## β-Ga2O3 (C2/m), Hg on Ga's site, charge 0, spin 1/2, on the Ga site with 6 O at a mean 2.00 Å, about C1 symmetry
r²SCAN on HSE06 geometries results
total spin-up minus spin-down population of the Ga atoms: 0.00 electrons
total spin-up minus spin-down population of the Hg atoms: 0.25 electrons
total spin-up minus spin-down population of the O atoms: 0.75 electrons

## zinc-blende GaP (F-43m), O on P's site next to Si on Ga's site, charge +1, spin 1/2, about Cs symmetry
DD-PBE0 on HSE06 geometries results
remark: this charge is never the stable one
total spin-up minus spin-down population of the Ga atoms: 0.61 electrons
total spin-up minus spin-down population of the O atoms: 0.09 electrons
total spin-up minus spin-down population of the P atoms: 0.28 electrons
total spin-up minus spin-down population of the Si atoms: 0.02 electrons

## GaN (gallium(III) nitride), Sc–N defect pair (Sc$_{Ga}$–N$_{i}$), spin-1/2 center with charge +2, near-Cs symmetry
DD-PBE0 on HSE06 geometries results
total spin-up minus spin-down population of the Ga atoms: 0.08 electrons
total spin-up minus spin-down population of the N atoms: 0.89 electrons
total spin-up minus spin-down population of the Sc atoms: 0.02 electrons